According to HSE06, Ni$_{i}$ in B$_4$C (boron carbide) (space group Cm) has a nearest-neighbour Ni–C distance, charge state +2 of 2.01 Å, a nearest-neighbour Ni–B distance, charge state +1 of 1.99 Å, a nearest-neighbour Ni–B distance, charge state 0 of 2.00 Å and a nearest-neighbour Ni–B distance, charge state -2 of 1.94 Å. According to one-shot HSE06 on r2SCAN+rVV10 orbitals and geometries, a free-standing (100) film of 6 cation layers cut from monoclinic (P21/c) Hf0.5Zr0.5O2 (Hf and Zr in alternate planes, with 2 HCl taken up on each face per 27 Å² cell) (remark: not checked against measurements; sensitive to the arrangement of H; the k-mesh can miss a band edge) has a mean electron affinity χ of the two faces, referenced to the bulk conduction band minimum of 3.91 eV. At the PBEsol on rescaled r2SCAN geometries level, a free-standing (100) nanofilm (thickness 1.1 nm) of CuAl$_2$ (copper dialuminide) (space group I4/mcm) (11 atomic layers, symmetric Al termination, as-cut d$_{12}$ = 1.09 Å to the subsurface Al layer, T = 300 K, I ∥ [010]) (remark: not checked against measurements) shows a ballistic Landauer conductance per unit width at μ − E$_F$ = -0.2 eV of 12.3 G₀/nm, a ballistic Landauer conductance per unit width at μ − E$_F$ = -0.1 eV of 12.4 G₀/nm, a ballistic Landauer conductance per unit width at μ − E$_F$ = +0.1 eV of 13.1 G₀/nm and a ballistic Landauer conductance per unit width at μ − E$_F$ = +0.2 eV of 13.4 G₀/nm. At the HSE06 on r2SCAN geometries level, an O atom (bonded to 1 In, 1 Ga and 1 Zn at 1.81 to 2.15 Å) in amorphous oxide with a metal composition of In:Ga:Zn = 1:2:1 (quenched sample no. 4, free of defects) (remark: such values missed their lab check; a learned potential made the glass; the sign means little, as η is near 1) shows a NQCC C_Q for ¹⁷O of 4.58 MHz. According to binary-encounter-Bethe (BEB) theory on Hartree-Fock orbitals with an ωB97M-V threshold, gaseous MnOCl2 (name: dichlorooxomanganese) (remark: not checked against measurements; its ionization threshold is unsure; Hartree-Fock's electronic state may differ from DFT's) has a 12 eV total electron ionisation (EI) cross-section of 0.0512 Å², a 15 eV total electron ionisation (EI) cross-section of 0.904 Å², a 20 eV total electron ionisation (EI) cross-section of 3.09 Å², a 30 eV total electron ionisation (EI) cross-section of 6.19 Å², a 50 eV total electron ionisation (EI) cross-section of 8.93 Å² and a 70 eV total electron ionisation (EI) cross-section of 9.63 Å². According to a collision-limit estimate on ωB97M-V//PBE0-D3(BJ), the gas-phase reaction [Ga(OH)3]2 → 2 Ga(OH)3 (remark: not checked against measurements) has a maximum possible log10 k∞ at 200 °C, k∞ in s⁻¹ of -1.9, a maximum possible log10 k∞ at 300 °C, k∞ in s⁻¹ of 1.5 and a maximum possible log10 k∞ at 400 °C, k∞ in s⁻¹ of 3.9. At the B3LYP-D4/C-PCM level, the third transition state in the aqueous cleavage of the Si-O bond of SiF3-OSi(CH3)3 (a cluster model of a silylated oxide or low-k film) by HF with H3O⁺ (3 further explicit waters, etchant at 1 mol/L, its parts already together, associative path; at this point: Si-O forms) shows a Si–O(leaving group) distance of 1.832 Å, a magnitude of the imaginary wavenumber of 54 cm-1, a length of the forming Si–O bond of 3.304 Å and a ∠(forming bond, bond to LG) of 74 deg. At the transition-state theory on r2SCAN+rVV10 level, the reaction O-H* + MoCl5 → O-MoCl4* + HCl at a full inhibitor layer of phenol (bound by phenol + OH* → C6H5O* + H2O; 3.6 per nm²) on a-Al$_2$O$_3$ slab with 7.2 surface OH per nm² (supercell area 1.11 nm², p$_{gas}$ = 10 Pa) (remark: not checked against measurements; from a constrained structure, not a true saddle; one patch of a glass that a learned potential made; the slab has a lower form; with estimated vibrations) shows a log10(r$_{net}$ / s⁻¹) per site at 250 °C, competing reactions neglected of -17.8, a log10(r$_{net}$ / s⁻¹) per site at 400 °C, competing reactions neglected of -14.4 and a log10(r$_{net}$ / s⁻¹) per site at 550 °C, competing reactions neglected of -12.2. At the rev-vdW-DF2 with HSE06 band edges level, Si on O's site in cubic Y2O3 (space group Ia-3) (with the pure elements as reservoirs) (remark: an unsure finite-size correction; not checked against measurements) shows an energy of defect formation with the Fermi level at the gap centre of 6.74 eV and a q minimizing the formation energy E$_f$(q) at E$_F$ = E$_g$/2 above the VBM of 4 e. According to r2SCAN ΔSCF on r2SCAN+rVV10 geometries, a C atom (bonded to H, 2 C and Co; one of 5 alike) of intact adsorbed CoCp(CO)2 on clean Ir(111) surface (adsorbed at an areal density of 0.98/nm²) (remark: not checked against measurements; partly dissociated, with a bond stretched by over 18%; at best metastable, as a reacted form is lower) has a core-level C 1s binding-energy shift (relative to C bonded to H, 2 C and Co in gaseous CoCp(CO)2, after adding the adsorbate-free surface's work function) of -1.07 eV, an initial-state part of the C 1s shift (relative to C bonded to H, 2 C and Co in gaseous CoCp(CO)2, after adding the adsorbate-free surface's work function) of 1.13 eV and a final-state (screening) part of the C 1s shift (relative to C bonded to H, 2 C and Co in gaseous CoCp(CO)2, after adding the adsorbate-free surface's work function) of -2.20 eV. According to PBEsol, W-doped monoclinic HfO$_2$ (P21/c) with 12.5% of cation sites doped and charge-compensating cation vacancies on 6.25% of cation sites (stress-free, Hf$_{26}$W$_4$O$_{64}$ SQS supercell, one configuration) has an ε$_r$^S (static, mean) of 19.1, a smallest principal component of the clamped static dielectric tensor of 16.6, an intermediate principal clamped static permittivity ε^S of 19.5 and a largest principal static ε$_r$ at constant strain of 21.0. According to r2SCAN+rVV10, benzotriazole adsorbed on dried amorphous SiO2, with strained, exposed Si and 1.4 free OH per nm² (intact molecule, surface coverage 0.69 nm^-2) (remark: one small patch, and a learned potential made the glass; the surface is metastable, as it has a lower form) has a net Bader charge of the adsorbate of 0.05 e and an adsorption-induced vacuum level shift of -1.66 eV. According to HSE06//r2SCAN+rVV10, a rearranged form of amorphous Si3N4 with F and NH, after replacing 2.6 N per nm² by 3 F each (1.16 nm² cell) (remark: a rebuilt layer, which a real surface needn't reach; one patch of a glass that a learned potential made) has a valence band maximum of the slab's upper half relative to vacuum of -7.98 eV and a local LUMO energy in the slab's upper half (vacuum level as zero) of -1.78 eV. According to r²SCAN, a free-standing (111) nanofilm (thickness 1.15 nm) of Al (aluminum) (space group Fm$\bar{3}$m) (slab of 5 atomic layers, ordered O adlayer (7.3 atoms/nm²) on the top surface, 300 K, transport along [1$\bar{2}$1]) (remark: not checked against measurements) has a G$_{ball}$/W of 12.7 G₀/nm, a ballistic conductance per unit area of 0.853 ×10¹⁵ S/m², a (G$_{bal}$/A)/(G$_{bal}$/A)_bulk of 0.599, an electrical conductivity normalized to the bulk value for the same constant relaxation time of 0.350 and a fraction of the adsorbate-free film's ballistic conductance along the same lattice direction of 0.596. At the r2SCAN-D4//ωB97X-D3(BJ) level, the H-loss channel forming CHF$_2$CF⁻ in DEA to gaseous CHF$_2$CHF (parent molecule: 1,2,2-trifluoroethyl radical) (remark: not checked against measurements) shows a thermochemical threshold E$_{th}$(0 K) of 2.60 eV. At the rev-vdW-DF2 level, the surface reaction cyclo[CH(O)CHCHCHCH](ads) → Cp(ads) + O(ads) on Ni(111) shows an O-C bond length in the transition state (breaking bond) of 1.86 Å, a magnitude of the imaginary frequency at the transition state in the rigid-slab approximation of 420 cm-1, a transition-state net Bader charge of the adsorbate of -0.91 e and a ZPE correction to E$_a$,fwd of -0.06 eV.